With r²SCAN+rVV10, we obtain for CdCl<sub>6</sub>Tc (space group P-31m, trigonal) a mean spins with what they induce (Tc) of 3 μB.
Calculations on Y2MgIrO6 (space group R3) with r2SCAN yield a mean spins with what they induce (Ir) of 0.96 μB.
Calculations on CaMn(CO3)2 (space group R-3) with r²SCAN+U yield a mean spins with what they induce (Mn) of 5 μB.
Calculations on C<sub>2</sub>FeLa (space group Amm2, orthorhombic) with r2SCAN (remark: With all its spins parallel, the crystal lies 116 meV per spin above this order in r2SCAN, which is far more than in the model. So its spins don't follow the model, and none of these values can be relied on) yield a mean spins with what they induce (Fe) of 1.86 μB.
With r2SCAN, we obtain for A-site-ordered spinel Cr<sub>4</sub>GaLiS<sub>8</sub> a mean spins with what they induce (Cr) of 3 μB.
With r2SCAN, we obtain for AgCuRhO4 (space group Imma) a mean spins with what they induce (Cu) of 0.28 μB and a mean spins with what they induce (Rh) of 1.24 μB.
With r2SCAN, we obtain for BaRuV2O8 (space group P-3) a mean spins with what they induce (Ru) of 2 μB.
With r²SCAN+U, we obtain for CoW(PO4)2 (space group P21/m) a mean spins with what they induce (Co) of 3 μB and a mean spins with what they induce (W) of 2 μB.
With r2SCAN, we obtain for Cl<sub>12</sub>Na<sub>5</sub>V<sub>3</sub> (space group P-62m, hexagonal) a mean spins with what they induce (V) of 2.67 μB.
With r²SCAN+rVV10, we obtain for CaF<sub>6</sub>Ru (space group C2/m, monoclinic) a mean spins with what they induce (Ru) of 2 μB.
Calculations on HgMnS<sub>2</sub> (space group R-3m, rhombohedral) with r2SCAN yield a mean spins with what they induce (Mn) of 3 μB.
With r²SCAN+U+rVV10, we obtain for Cl<sub>8</sub>In<sub>3</sub>Na<sub>3</sub>V (space group R-3m, rhombohedral) a mean spins with what they induce (V) of 3 μB.
With r2SCAN, we obtain for Cr<sub>2</sub>Mn<sub>7</sub>Nb<sub>3</sub> (space group R-3m, rhombohedral) a mean spins with what they induce (Cr) of 2.39 μB.
Calculations on Gd<sub>2</sub>O<sub>7</sub>Pb<sub>2</sub> pyrochlore with r2SCAN yield a mean spins with what they induce (Gd) of 7 μB.
Calculations on MnO<sub>4</sub>V (space group C2/m, monoclinic) with r²SCAN+U yield a mean spins with what they induce (Mn) of 4 μB.
Calculations on MnP<sub>2</sub>S<sub>6</sub> (space group C2/c, monoclinic) with r2SCAN yield a mean spins with what they induce (Mn) of 5 μB.